β-YF3-type yttrium fluoride (111) covered by platinum(111)
functional: r2SCAN+rVV10
spacing: 2.12 Å

trigonal selenium(10-10)/orthorhombic disilicon dinitride oxide (010) interface
functional: r2SCAN+rVV10 with HSE06 band edges
valence offset (film less substrate): 1.31 eV
conduction offset (film less substrate): -3.76 eV

amorphous SiO2/largely crystalline HfO2 with an oxide layer of 50% Lu and 50% V
functional: DFT-r2SCAN
remark: a learned potential made the glass
threshold shift: -0.132 V
added thickness: 3.034 Å
energy per cation from its crystalline oxide: -0.055 eV

amorphous Ga2Zr2O7/gallium nitride
functional: DFT-r2SCAN
remark: a learned potential made the glass
insulator density: 4.960 g/cm³
insulator's optical permittivity: 3.834

monoclinic lanthanum tantalate (100)/cubic aluminum arsenide (110) interface
functional: r2SCAN+rVV10 with HSE06 band edges
valence offset (film less substrate): -3.78 eV
conduction offset (film less substrate): -0.76 eV

monolayer gallium(II) sulfide stacked on monolayer WSSe
functional: r2SCAN+rVV10 with HSE06 band edges
electron barrier from the lower sheet into the upper: -0.196 eV

Pm-3n W(110) on P21/c As2Se3(010)
functional: r2SCAN+rVV10
remark: this method failed a lab check: work of separation
work of separation: 3.22 J/m²

Fm-3m ZrC(100) on C2/c SrSiO3(11-1)
functional: r2SCAN+rVV10
remark: this method failed a lab check: work of separation
work of separation: 0.73 J/m²